Calculations on Bi substituting for Mg in MgSc2Se4 (I41/amd) (1 in 4) with LAK (remark: doubtful: it includes the strain energy of another functional's geometry) yield a substitution energy of 3.91 eV. Calculations on the neutral V_Si defect in monoclinic Ge2SiN4 (P21/m, No. 11) (28-atom cell) with DFT (LDA) (remark: doubtful: the moment doesn't fit the electron count, so bands are partly filled on this k-mesh) yield a cell spin magnetic moment of 2.208 μB and a largest atomic spin magnetic moment of 0.534 μB. With DFT-PBEsol, we obtain for the neutral V_O defect (4-fold site) in monoclinic Na2SiO3 (Cm, No. 8) (36-atom cell) (remark: doubtful: it relaxed to a cell whose proportions differ from the given one's by over 8%) a theoretical largest gap near E_F of 3.428 eV and a theoretical HOMO-LUMO energy gap ΔE_HL of 3.428 eV. With DFT-PBEsol, we obtain for Ag3In2BiO6 (C2/m) (remark: doubtful) a reciprocal of the direction-averaged inverse hole effective mass of 1.385 m_e. With DFT-PBEsol, we obtain for the (010) surface of monoclinic Al2Ga2P2AsSb (Cm, No. 8) (8.0 Å film) a theoretical direct gap E_g,dir of 1.261 eV. Calculations on the (0001) surface of hexagonal TaSi2 (11.0 Å film) with DFT-PBEsol yield a density of electronic states g(E) within roughly 0.2 eV on either side of the Fermi level of 0.737 states/eV per atom. Calculations on the (010) surface of TiTaAl4 (Amm2) (3.9 Å film) with optB88-vdW yield a work function of 4.45 eV. Calculations on the neutral V_Te defect (site 3 of 3) in trigonal WMoSTe3 (P3m1, No. 156) (24-atom cell) with hybrid DFT (HSE06) yield a theoretical HOMO-LUMO energy gap ΔE_HL of 0.000 eV.